Computed values

| Compound | Symmetry | Case | Method | Remark | Result |
|---|---|---|---|---|---|
| monoclinic HfO$_{2}$ | - | (S$_{O}$–Mg$_{Hf}$) defect complex, charge +1, spin 1/2, on the O site with 3 Hf at a mean 2.08 Å, about C1 symmetry, nucleus: O with 3 Hf at 2.07 to 2.13 Å and 1 S at 2.36 Å, 2.36 Å from the atom with the most spin | r2SCAN on HSE06 geometries | this charge is never the stable one | quadrupole coupling eQVzz/h of ¹⁷O -1.57 MHz; net spin on the atom (in its Voronoi cell) 0.062 electrons |
| theta-Al$_{2}$O$_{3}$ | - | (Si$_{Al}$–N$_{O}$) defect complex, charge +1, spin 1/2, on the Al site with 4 O at a mean 1.77 Å and the O site with 3 Al at a mean 1.79 Å, about C1 symmetry, nucleus: O with 1 Si at 1.64 Å and 2 Al at 1.97 to 1.98 Å, 2.69 Å from the atom with the most spin | r2SCAN on HSE06 geometries | the sign means little, as η is near 1 | quadrupole coupling eQVzz/h of ¹⁷O -3.76 MHz |
| monoclinic Ga$_{2}$O$_{3}$ | - | (Zn$_{Ga}$–Al$_{Ga}$) defect complex, charge 0, spin 1/2, on the Ga site with 4 O at a mean 1.84 Å and the Ga site with 6 O at a mean 2.00 Å, about C1 symmetry, nucleus: O with 3 Ga at 1.86 to 2.00 Å, 2.45 Å from the atom with the most spin | r2SCAN on HSE06 geometries | - | quadrupole coupling eQVzz/h of ¹⁷O 1.76 MHz; net spin on the atom (in its Voronoi cell) 0.210 electrons |
| monoclinic ZrO2 | P21/c | Mg on Zr's site next to Y on Zr's site, charge 0, spin 1/2, about C1 symmetry, nucleus: O with 1 O at 1.32 Å, 1 Zr at 2.28 Å and 1 Y at 2.40 Å, 1.32 Å from the atom with the most spin | r2SCAN on HSE06 geometries | the sign means little, as η is near 1 | quadrupole coupling eQVzz/h of ¹⁷O -14.7 MHz |